With DFT-PBEsol, we obtain for the (010) surface of Fe2Pt2PdNi (Cm) (3.8 Å film) a γ_surf of 2.3 J/m2.
Calculations on AlZrSr₂O₆ (Fm3̄m, no. 225) with HSEsol yield a DOS near EF (about ±0.4 eV) of 0.352 states/eV per atom.
With DFT (r2SCAN), we obtain for a Hg₃CdMgTe₅(010) slab (Imm2, no. 44) (4.6 Å film) a γ_surf of 0.2 J/m2.
Calculations on RuSeTe (P2₁/c, no. 14) with DFT-PBEsol yield a computed bandgap energy of 0.5 eV.
With DFT-PBEsol, we obtain for the (001) surface of VMo2 (I4/mmm) (9.2 Å film) a γ_surf of 3.9 J/m2.
With DFT (r2SCAN), we obtain for a neutral vacancy on the Mo sublattice in Mo₂W₅Ta (I4/mmm, no. 139) (32-atom cell) a DOS near EF (about ±0.4 eV) of 0.478 states/eV per atom.
With DFT (r2SCAN), we obtain for Al₃Cu₂Au (P4/mmm, no. 123) a lattice parameter a of 3.203 Å, a cell parameter along the c axis of 8.289 Å, a density of 7.910 g cm⁻³, a mean nearest-neighbor separation of 2.636 Å and a mean Au–neighbor distance (14 nearest neighbors) of 2.869 Å.
Calculations on Sc2Pd2Pb (P4/mbm) with DFT (LDA) yield a DOS near EF (about ±0.4 eV) of 0.528 states/eV per atom.